First-principles data

We ran HSE06 on the fluorine–vacancy complex (F_i–V_In) in bixbyite diindium trioxide (on the In site with 6 O neighbours at a mean 2.19 Å, net spin 1 μB at charge -1 and 0 μB at charge -2) (remark: one charge is never the lowest (negative U); the same atoms are lower as another defect; it has rearranged away from the named sites) and found that its (-/2-) double acceptor level above the valence band is 1.52 eV and its (-/2-) double acceptor level below the conduction band is 1.08 eV.

When the magnesium–germanium complex (Mg_C–Ge_C) in cubic carbon (C) [Fd-3m, no. 227] (in its lowest form at each charge) is calculated with r2SCAN, the acceptor ionization energy (0/-) is 3.86 eV, the pressure derivative of the (0/-1) level position above the valence-band maximum is 10 meV/GPa and the pressure coefficient of the (0/-1) transition level relative to the conduction band, as depth below the CBM is -5 meV/GPa.

When potassium substituting for gallium (K_Ga) in monoclinic gallium sesquioxide (on the Ga site with 6 O neighbours at a mean 2.00 Å, net spin 1 μB at charge -1 and 0 μB at charge -2) is calculated with DD-r²SCAN (remark: one charge is never the lowest (negative U)), the (-/2-) double acceptor level above the valence band is 2.39 eV and the (-/2-) double acceptor level below the conduction band is 3.16 eV.

When a tungsten interstitial defect (W_i) in cubic CdMg3Te4 [P-43m, no. 215] (an ordered alloy) is calculated with r²SCAN+rVV10 with HSE06 band edges (remark: a lower state may be missing; spin-orbit coupling matters here, and is left out; less sure for a partly filled d or f shell; the host's gap may be too narrow), the (2+/+) double donor level above the valence band is 1.43 eV, the (2+/+) double donor level below the conduction band is 1.32 eV, the (+/0) donor level above the valence band is 1.78 eV and the donor ionization energy (+/0) is 0.97 eV.